Calculated properties

With LDA, we obtain for a (0 0 1) slab of PbTe2 in Pa-3, no. 205 (7.6-Å-thick slab) an ionization energy of 4.60 eV.

Calculations on the (100) surface of Mg2SSe in Pmmn (7.5 Å film) with HSE06@PBE yield an ionization energy of 5.83 eV.